Simulation summary

C10H8N2S2 [No. 14] / GW (G0W0@r2SCAN) / theoretical minimum direct energy gap: 5.149 eV
Cs4RbAgO2Se [P4/mmm] / HSE06 / theoretical minimum direct energy gap: 2.286 eV